Sc4CNS2 in P2/m, No. 10 by PBEsol => volume 14.3 Å³/atom
CoSiGe in P4/nmm by vdW-DF3-opt2 => volume 13.8 Å³/atom
ordered Mg0.25Cd0.25Zn0.5Te0.625Se0.375 in Pm, No. 6 by HSE06 => volume 29.2 Å³/atom
Pd4CuSn in C2/m by r2SCAN => volume 15.2 Å³/atom